formula  case  method  remark  result
CH2C(ads) → CH2(ads) + C(ads) on mixed-terminated (N/Ti) TiN(100)  -  RPBE//rev-vdW-DF2  not checked against measurements  reaction energy (each species adsorbed separately) 2.02 eV
otherwise clean Si(001)-2×1  reaction Si2H5* → SiH2* + SiH3* (decomposition of an adsorbed fragment; the group's SiH3 moves to a surface Si atom that is three or more bonds from its site, and its Si atom bonds to a surface Si atom that is two bonds from its site) at the two atoms of one dimer (Si-Si2H5 and Si-H), 2.36 nm² cell  RPBE//r2SCAN+rVV10  not checked against measurements  reaction energy (to the product, at the best site found) -0.81 eV
AlN(10-10), with one NH2 on each top Al and one H on each top N  reaction N-H* + N-AlMe2* → (N)2AlMe* + CH4 (later ligand exchange; following N-H* + AlMe3 → N-AlMe2* + CH4; the grafted Al is bonded to one N and one NH2 of the surface), 0.93 nm² cell  rev-vdW-DF2//r2SCAN+rVV10  not checked against measurements  reaction energy (to the separated products) 0.53 eV; reaction energy (to the separated products, at the best site found) 0.16 eV; reaction energy (to the adsorbed products, before desorption) 0.43 eV; desorption energy of the gaseous product 0.11 eV
clean molybdenum (110) surface  reaction [O]* + MoCl5 → Cl* + [O]MoCl4* at a full inhibitor layer of pivalic acid (bound by tBuCOOH → C5H9O* + O* + ½ H2; 2.6 per nm²), surface cell area 1.54 nm²  optB88-vdW//r2SCAN+rVV10  not checked against measurements; other bonds change too  reaction energy (from the separated reactants to the adsorbed products) -1.37 eV; reaction energy (from the separated reactants to the separated products) 0.07 eV
reaction chd* → cyclo[CH2CHCHCHCHCH]* + H* on Ru(0001) precovered with 9.8 O per nm²  1.02 nm² cell, chd: 1,3-cyclohexadiene  r2SCAN+rVV10//rev-vdW-DF2  not checked against measurements; the layer rearranges into a higher form than its reference, and a lower one may exist; an adsorbed state may be short-lived  reaction energy (each species adsorbed separately) -0.46 eV
Me-amd ligand loss from AlH2(Me-amd)* to give AlH2* and Me-amd* on NiAl(110) with Al/Ni termination  Me-amd: N,N'-dimethylacetamidinate  r2SCAN+rVV10//rev-vdW-DF2  this method puts whole depositions too far uphill  reaction energy (each species adsorbed separately) 0.75 eV
Si0.5Ge0.5(100)-(2×1), with one H on each dimer atom  reaction Si-H* + HfCl4 → Si-Cl* + HfHCl3, 1.22 nm² cell  r2SCAN+rVV10  not checked against measurements; one random arrangement of the alloy  reaction energy (from the separated reactants to the adsorbed products) 0.52 eV; reaction energy (from the separated reactants to the separated products) 1.18 eV; desorption energy of the gaseous product 0.66 eV
H loss from cyclo[CCH2CH2CHCHCHCH2CH]* to the surface, giving cyclo[CCCH2CH2CHCHCHCH2]* + H*, on Rh(211)  -  r2SCAN+rVV10//rev-vdW-DF2  not checked against measurements; the slab's lower magnetic state isn't used  reaction energy (each species adsorbed separately) -0.76 eV
reaction cyclo[CCHCHCHCH]* → cyclo[CCCHCHCH]* + H* on Si-terminated C49-TiSi2(021) (axes a < c < b)  -  rev-vdW-DF2  not checked against measurements  reaction energy (each species adsorbed separately) -0.40 eV
SiIOC(CH3)(CHC(CH3)(O))(a) → acac(a) + SiI(a) on NiSi (111) with Ni/Si termination  acac: acetylacetonate  optB88-vdW//rev-vdW-DF2  not checked against measurements  reaction energy (each species adsorbed separately) -0.53 eV
Al(CH3)3* + ScCl3* → Al(CH3)3Cl* + ScCl2* step on the (111) surface of Al3Sc with mixed Al/Sc termination  -  r2SCAN+rVV10//rev-vdW-DF2  this method puts whole depositions too far uphill; an adsorbate has partly split  reaction energy (each species adsorbed separately) 1.12 eV
Langmuir–Hinshelwood step cyclo[C(O)CHCHCHCHCHCHCH](a) + O(a) → cyclo[C(O)CCHCHCHCHCHCH](a) + OH(a) over Cu(111)  -  RPBE//rev-vdW-DF2  not checked against measurements  reaction energy (each species adsorbed separately) 0.13 eV